First-principles data

cubic carbon (C) (space group Fd-3m), O at a substitutional site complexed with O at a substitutional site (O_{C}–O_{C}), charge -1, Cs but nearly C2h symmetry, atom: the defect's O with the longer distance to its nearest C, with 2 C as neighbours by r2SCAN meta-GGA -> single-atom spring constant k_max along the stiffest direction with all other atoms clamped 48.7 eV/Å², on-site force constant along the intermediate principal axis (all other atoms fixed) 35.2 eV/Å², on-site IFC (softest axis, other atoms fixed) 10.4 eV/Å²
amorphous In-Zn oxide (In:Zn = 1:2), O atom (neighbours Zn at 1.89 Å (which has 3 O), Zn at 2.07 Å (4 O), In at 2.29 Å (6 O), In at 2.32 Å (5 O); 2.3 Å from the defect) at an O vacancy (charge 0; the missing O was bonded to 5 Zn; nearest metals Zn at 1.7 Å, Zn at 1.8 Å, Zn at 2.0 Å, Zn at 2.1 Å and Zn at 2.5 Å) by r²SCAN with half a core hole (remark: such values missed their lab check; a learned potential made the glass; it may ionize in a larger cell) -> O K-edge absorption onset shift relative to the same atom without the defect -0.19 eV, O K-edge NEXAFS centroid shift referenced to the same atom without the defect -0.14 eV
amorphous In-Ga-Zn-O (In:Ga:Zn = 1:1:2), Ga atom (bonded to 4 O; 3.92 Å from the defect) at an O vacancy with one H 3.7 Å away (charge -1; as H on metal; the missing O was bonded to 2 Ga and 1 Zn; the metals nearest to the vacant site are Zn at 1.4 Å, In at 1.9 Å, Zn at 2.3 Å, Ga at 3.0 Å and Zn at 3.3 Å) by LAK on r²SCAN geometries (remark: such values missed their lab check; a learned potential made the glass; metals trap two of the electrons, and in HSE06 such forms are almost never as stable as charge +1) -> ⁷¹Ga quadrupole coupling constant (C_Q) 16.0 MHz
InP (space group P63mc), wurtzite structure, in tension along [0001], other stresses relaxed by DFT (PBEsol) -> true tensile stress at 1% strain 1.13 GPa, true tensile stress at 2.5% strain 2.79 GPa, true tensile stress at 5% strain 5.44 GPa, true tensile stress at 7.5% strain 7.81 GPa, true tensile stress at 10% strain 9.86 GPa, true tensile stress at 12.5% strain 11.4 GPa